DFT results

At the r2SCAN+rVV10 level, HgAlSeBr (P3m1) shows a shortest Al–Br distance of 2.24 Å, a shortest Al–Se distance of 2.43 Å and a shortest Hg–Br distance of 3.68 Å.